Co₃Si (cobalt silicide) (Cmcm, No. 63) by SOGGA11 → magnetic moment per atom 0.72 μ_B/atom
Rb₂CaSe₂O₈ (R3̄m, No. 166), -2.25% biaxial strain in the (0001) plane by HSE06+BSE → EB of the lowest-lying direct exciton 1.709 eV, 589 nm refractive index with excitonic contributions included 1.755
HfTa₃SiC₂ (Cmcm, No. 63), on the lattice of HfZr3SiC2 by r2SCAN → average distance from each atom to its closest neighbor 2.356 Å, mean radius of the first coordination shell around the tantalum site 2.308 Å
ordered Zr₀.₅Hf₀.₅N (P3m1, No. 156) by r2SCAN → electronic density of states near the Fermi level (within about 0.4 eV) 0.291 states/eV per atom
ZrRuCoAl (F-43m) by LDA → mean atomic volume 13.9 Å^3/atom
AsS₃F (Pc, No. 7), on the lattice of PS3F by HSE06+D3 → calculated minimum direct band gap 2.642 eV, harmonic mean of the directional hole effective masses 0.805 m0
intermetallic Zr₈CoNiGa₂ (P422, No. 89) by r2SCAN → mean atomic volume 19.4 Å^3/atom
UTi2 (Fd-3m) by LDA (remark: doubtful: it includes the strain energy of another functional's geometry) → ΔHf 0.34 eV atom⁻¹